Within PBE, HfSnSSe3 in P3m1, #156 is found to have a hole conductivity effective mass (directional harmonic mean) of 0.612 m₀.
ordered ZnSe0.75Te0.25 in P3m1, #156 was studied in r²SCAN, where its hole conductivity effective mass (directional harmonic mean) equals 0.312 m₀, its shear modulus (VRH average) equals 27.92 GPa, its E_VRH equals 72.50 GPa, its elastic constant C11 equals 99.23 GPa and its elastic constant C12 equals 44.25 GPa.
2H-SiC in P63mc (-1% uniaxial strain along [0001]) was studied in PBEsol, where its hole conductivity effective mass (directional harmonic mean) equals 0.619 m₀, its energy difference ΔE with respect to the unstrained lattice equals 1.770 meV atom⁻¹ and its tension-positive uniaxial stress equals -5.421 GPa. In experiments on unstrained SiC (4H, P63mc), the hole mass is 1 m_e (300 K).
Within PBEsol, Hf2N2S in P63/mmc, #194 is found to have a hole conductivity effective mass (directional harmonic mean) of 0.426 m₀, a shear modulus (VRH average) of 78.46 GPa, an E_VRH of 205.5 GPa, an elastic constant C11 of 296.6 GPa and an elastic constant C12 of 167.2 GPa.